Calculated properties

Task: estimate the scalar-relativistic CCSD(T) result for a pair of neutral V and Se atoms in vacuum (lowest electronic state found, relative to the separate atoms) (remark: not checked against measurements).
Answer: pair potential V(r) at r = 0.9 Å 176.2 eV, pair potential V(r) at r = 1 Å 111.4 eV, pair potential V(r) at r = 1.1 Å 70.39 eV, pair potential V(r) at r = 1.3 Å 28.24 eV, pair potential V(r) at r = 1.4 Å 16.88 eV and pair potential V(r) at r = 1.5 Å 9.323 eV

Task: estimate the scalar-relativistic ωB97M-V result for a pair of neutral S and Tl atoms in vacuum (lowest electronic state found, relative to the separate atoms) (remark: not checked against measurements).
Answer: pair potential V(r) at r = 0.7 Å 629.6 eV, pair potential V(r) at r = 0.8 Å 380.8 eV and pair potential V(r) at r = 0.9 Å 233.9 eV

Q: What does scalar-relativistic MP2 give for a pair of neutral Li and Cs atoms in vacuum (lowest electronic state found, relative to the separate atoms) (remark: not checked against measurements)?
A: The pair potential V(r) at r = 0.1 Å is 10934.1 eV, the pair potential V(r) at r = 0.125 Å is 7570.4 eV, the pair potential V(r) at r = 0.15 Å is 5544.1 eV, the pair potential V(r) at r = 0.2 Å is 3285.6 eV, the pair potential V(r) at r = 0.25 Å is 2081.2 eV and the pair potential V(r) at r = 0.3 Å is 1383.3 eV.

Task: estimate the scalar-relativistic LDA result for an isolated pair of neutral Ne and Rh atoms (lowest electronic state found, relative to the separate atoms) (remark: not checked against measurements).
Answer: pair potential V(r) at r = 0.2 Å 8418.0 eV, pair potential V(r) at r = 0.25 Å 5188.3 eV, pair potential V(r) at r = 0.3 Å 3375.6 eV, pair potential V(r) at r = 0.35 Å 2313.0 eV, pair potential V(r) at r = 0.4 Å 1654.4 eV and pair potential V(r) at r = 0.45 Å 1211.2 eV

Task: estimate the scalar-relativistic PBE0 result for a pair of neutral Ar and Zn atoms in vacuum (lowest electronic state found, relative to the separate atoms) (remark: not checked against measurements).
Answer: pair potential V(r) at r = 1.8 Å 4.263 eV, pair potential V(r) at r = 2 Å 2.367 eV, pair potential V(r) at r = 2.2 Å 1.365 eV, pair potential V(r) at r = 2.4 Å 0.797 eV, pair potential V(r) at r = 2.6 Å 0.462 eV and pair potential V(r) at r = 2.8 Å 0.263 eV

Q: What does scalar-relativistic ωB97M-V give for a pair of neutral O and Si atoms in vacuum (lowest electronic state found, relative to the separate atoms) (remark: not checked against measurements)?
A: The pair potential V(r) at r = 0.8 Å is 69.13 eV, the pair potential V(r) at r = 0.9 Å is 35.79 eV, the pair potential V(r) at r = 1 Å is 15.41 eV, the pair potential V(r) at r = 1.1 Å is 3.573 eV, the pair potential V(r) at r = 1.2 Å is -3.014 eV and the pair potential V(r) at r = 1.3 Å is -6.433 eV.

Task: estimate the scalar-relativistic ωB97M-V result for a pair of neutral Mg and S atoms in vacuum (lowest electronic state found, relative to the separate atoms) (remark: not checked against measurements).
Answer: pair potential V(r) at r = 1.5 Å 5.717 eV, pair potential V(r) at r = 1.6 Å 2.677 eV, pair potential V(r) at r = 1.8 Å -0.697 eV and pair potential V(r) at r = 2 Å -1.887 eV

Q: What does scalar-relativistic ωB97M-V give for a pair of neutral Al and Cd atoms in vacuum (lowest electronic state found, relative to the separate atoms) (remark: not checked against measurements)?
A: The pair potential V(r) at r = 0.2 Å is 11141.4 eV, the pair potential V(r) at r = 0.25 Å is 6846.8 eV, the pair potential V(r) at r = 0.3 Å is 4528.6 eV, the pair potential V(r) at r = 0.35 Å is 3159.5 eV, the pair potential V(r) at r = 0.4 Å is 2242.8 eV and the pair potential V(r) at r = 0.45 Å is 1609.7 eV.

Q: What does scalar-relativistic r2SCAN give for a pair of neutral C and Pt atoms in vacuum (lowest electronic state found, relative to the separate atoms) (remark: not checked against measurements; lacks spin-orbit coupling, which matters here)?
A: The pair potential V(r) at r = 1.4 Å is -3.786 eV and the pair potential V(r) at r = 1.5 Å is -5.758 eV.

Task: estimate the scalar-relativistic ωB97M-V result for a pair of neutral Sr and W atoms in vacuum (lowest electronic state found, relative to the separate atoms) (remark: not checked against measurements).
Answer: pair potential V(r) at r = 0.8 Å 586.3 eV, pair potential V(r) at r = 0.9 Å 362.9 eV and pair potential V(r) at r = 1 Å 228.4 eV

Q: What does scalar-relativistic Hartree-Fock give for a pair of neutral Be and Ba atoms in vacuum (lowest electronic state found, relative to the separate atoms) (remark: not checked against measurements)?
A: The pair potential V(r) at r = 0.125 Å is 10156.7 eV, the pair potential V(r) at r = 0.15 Å is 7420.8 eV, the pair potential V(r) at r = 0.2 Å is 4346.3 eV, the pair potential V(r) at r = 0.25 Å is 2720.4 eV, the pair potential V(r) at r = 0.3 Å is 1801.2 eV and the pair potential V(r) at r = 0.35 Å is 1258.4 eV.

Task: estimate the scalar-relativistic CCSD(T) result for a pair of neutral Kr and Ag atoms in vacuum (lowest electronic state found, relative to the separate atoms) (remark: not checked against measurements).
Answer: pair potential V(r) at r = 1.8 Å 7.018 eV, pair potential V(r) at r = 2 Å 3.202 eV, pair potential V(r) at r = 2.2 Å 1.505 eV, pair potential V(r) at r = 2.4 Å 0.733 eV, pair potential V(r) at r = 2.6 Å 0.367 eV and pair potential V(r) at r = 2.8 Å 0.186 eV

Task: estimate the scalar-relativistic CCSD(T) result for a pair of neutral Ir and Bi atoms in vacuum (lowest electronic state found, relative to the separate atoms) (remark: not checked against measurements; lacks spin-orbit coupling, which matters here).
Answer: pair potential V(r) at r = 2 Å 0.293 eV, pair potential V(r) at r = 2.2 Å -2.299 eV and pair potential V(r) at r = 2.4 Å -2.768 eV

Task: estimate the scalar-relativistic PBE0 result for a pair of neutral As and Mo atoms in vacuum (lowest electronic state found, relative to the separate atoms) (remark: not checked against measurements).
Answer: pair potential V(r) at r = 0.7 Å 644.1 eV, pair potential V(r) at r = 0.8 Å 392.4 eV, pair potential V(r) at r = 0.9 Å 249.0 eV, pair potential V(r) at r = 1 Å 160.5 eV, pair potential V(r) at r = 1.1 Å 104.0 eV and pair potential V(r) at r = 1.2 Å 67.84 eV

Q: What does scalar-relativistic Hartree-Fock give for a pair of neutral Mg and Ru atoms in vacuum (lowest electronic state found, relative to the separate atoms) (remark: not checked against measurements)?
A: The pair potential V(r) at r = 0.5 Å is 1031.5 eV, the pair potential V(r) at r = 0.6 Å is 577.9 eV, the pair potential V(r) at r = 0.7 Å is 349.3 eV, the pair potential V(r) at r = 0.8 Å is 224.1 eV, the pair potential V(r) at r = 0.9 Å is 146.3 eV and the pair potential V(r) at r = 1 Å is 95.14 eV.

Task: estimate the scalar-relativistic Hartree-Fock result for an isolated pair of neutral Mn and Bi atoms (lowest electronic state found, relative to the separate atoms) (remark: not checked against measurements; lacks spin-orbit coupling, which matters here).
Answer: pair potential V(r) at r = 1.6 Å 20.98 eV, pair potential V(r) at r = 1.8 Å 10.40 eV, pair potential V(r) at r = 2 Å 4.991 eV, pair potential V(r) at r = 2.2 Å 2.363 eV and pair potential V(r) at r = 2.4 Å 0.935 eV